DFT results

Q: What does HSE give for V_Ga near the interface of Al$_{2}$O$_{3}$ on Ga-terminated GaAs(001) (0.8 Å into the GaAs from interface 1, the upper cation-terminated (001) face of GaAs against Al2O3, at a site bonded to 2 As + 2 O) (remark: one site in one model; one charge is only metastable; this method missed its lab check; includes rebonding)?
A: The vertical level above valence band of GaAs (charge -2 to -3) is 1.68 eV, the relaxation energy after the vertical transition (charge -2 to -3) is 0.40 eV, the vertical level above valence band of GaAs (charge -3 to -2) is 0.90 eV, the relaxation energy after the vertical transition (charge -3 to -2) is 0.38 eV and the mass-weighted displacement ΔQ between the charge states (-2/-3) is 4.3 amu^½ Å.